Calculated properties

monoclinic Ca2Mg3Au2Ga (010) (space group Cm, no. 8), d_slab = 8.7 Å by DFT-PBEsol => E_surf 0.9 J/m2
orthorhombic Ag2NiGaF8 (010) (space group Cmmm, no. 65), d_slab = 7.4 Å by DFT-PBEsol (remark: doubtful) => E_surf 0.1 J/m2
tetragonal Ba2LaAu (110) (space group P4mm, no. 99), d_slab = 11.1 Å by DFT-r2SCAN => E_surf 0.4 J/m2
trigonal HfPt2O6 (11-20) (space group P-31m, no. 162), d_slab = 10.4 Å by SevenNet-0 (machine-learned potential) => E_surf 1.1 J/m2
rhombohedral Li4BaBi2 (11-20) (space group R-3m, no. 166), d_slab = 12.1 Å by PET-OMat-S+D3(BJ) (machine-learned potential) => E_surf 0.8 J/m2
triclinic Au13Cu2 (100) (space group P-1, no. 2), d_slab = 9.9 Å by WC (remark: doubtful: it includes the strain energy of another functional's geometry) => E_surf 1.5 J/m2
trigonal SrSn2Te3 (11-20) (space group P-3m1, no. 164), d_slab = 9.0 Å by PET-OMat-S (machine-learned potential) => E_surf 0.3 J/m2
tetragonal Hf4MnRh3 (110) (space group P4/mmm, no. 123), d_slab = 11.4 Å by MACE-MPA-0 (machine-learned potential) => E_surf 1.6 J/m2
AgPbAsS3 (space group P21/c), (001) surface, 3.6 Å film by DFT-r2SCAN => E_surf 0.2 J/m2
IrBiS (space group Pca21), (100) surface, 9.2 Å film by rVV10 (remark: doubtful: it includes the strain energy of another functional's geometry) => E_surf 1.1 J/m2
monoclinic Pd8AuIn2 (100) (space group C2/m, no. 12), d_slab = 13.4 Å by PET-MAD-S 1.6 (machine-learned potential) => E_surf 1.5 J/m2
tetragonal Li2PbGeSe4 (100) (space group I-42m, no. 121), d_slab = 3.4 Å by optPBE-vdW (remark: doubtful: it includes the strain energy of another functional's geometry) => E_surf 0.4 J/m2
rhombohedral ordered Ga0.25Al0.75P0.25Sb0.75 (11-20) (space group R3m, no. 160), d_slab = 6.4 Å by PET-OMat-S (machine-learned potential) => E_surf 0.5 J/m2
rhombohedral CoAg2Cu (11-20) (space group R3m, no. 160), d_slab = 6.8 Å by DFT-r2SCAN => E_surf 1.1 J/m2
Ru4PdSi5 (space group P4/mmm), (110) surface, 8.2 Å film by PET-OMat-S (machine-learned potential) => E_surf 1.2 J/m2
Rb2CuAuCl2Br4 (space group I4/mmm), (100) surface, 7.4 Å film by DFT-HSE06 (remark: doubtful: it includes the strain energy of another functional's geometry) => E_surf 0.1 J/m2
trigonal Hf2Zr3N4 (10-11) (space group P-3m1, no. 164), d_slab = 10.9 Å by DFT (LDA) (remark: doubtful: it includes the strain energy of another functional's geometry) => E_surf 2.6 J/m2
LaRh2CoGa4 (space group R-3m), (11-20) surface, 6.2 Å film by DFT-HSE06 (remark: doubtful: it includes the strain energy of another functional's geometry) => E_surf 1.4 J/m2
tetragonal CaCu2GeS4 (100) (space group I-42m, no. 121), d_slab = 8.7 Å by DFT-r2SCAN => E_surf 0.7 J/m2
monoclinic ordered Bi2S2.5Se0.5 (010) (space group C2/m, no. 12), d_slab = 8.1 Å by DFT-r2SCAN => E_surf 0.2 J/m2
monoclinic Sr4RhAg2 (110) (space group C2/m, no. 12), d_slab = 8.8 Å by MACE-MPA-0 (machine-learned potential) => E_surf 0.5 J/m2
cubic YScPd2 (110) (space group Fm-3m, no. 225), d_slab = 7.1 Å by DFT-PBEsol => E_surf 1.2 J/m2
monoclinic W6Ag (001) (space group C2/m, no. 12), d_slab = 10.5 Å by optB88-vdW (remark: doubtful: it includes the strain energy of another functional's geometry) => E_surf 4.3 J/m2
monoclinic Ti2RhS4 (110) (space group C2/m, no. 12), d_slab = 9.7 Å by DFT (LDA) (remark: doubtful: it includes the strain energy of another functional's geometry) => E_surf 1.1 J/m2
RhCo4Al5 (space group P4/mmm), (110) surface, 8.1 Å film by DFT-HSE06 (remark: doubtful: it includes the strain energy of another functional's geometry) => E_surf 2.4 J/m2
HfIrAl2 (space group Cmcm), (010) surface, 19.1 Å film by r2SCAN+SOC (remark: doubtful: it includes the strain energy of another functional's geometry) => E_surf 2.0 J/m2
Ag2Al (space group C2/c), (100) surface, 3.5 Å film by DFT-HSE06 (remark: doubtful: it includes the strain energy of another functional's geometry) => E_surf 1.0 J/m2
tetragonal ordered NbW0.8Mo0.2 (110) (space group P4/mmm, no. 123), d_slab = 4.5 Å by DFT-PBEsol => E_surf 3.0 J/m2
tetragonal RaZnPF (101) (space group P4/nmm, no. 129), d_slab = 7.6 Å by DFT-HSE06 => E_surf 0.5 J/m2
monoclinic KAlTi2O6 (100) (space group C2/c, no. 15), d_slab = 8.4 Å by DFT-r2SCAN => E_surf 1.4 J/m2
SrTcO3 (space group C2/m), (100) surface, 18.2 Å film by DFT-HSE06 => E_surf 0.4 J/m2
tetragonal ordered In0.6Ga0.4Te (110) (space group I4/mmm, no. 139), d_slab = 12.1 Å by DFT (LDA) (remark: doubtful: it includes the strain energy of another functional's geometry) => E_surf 0.3 J/m2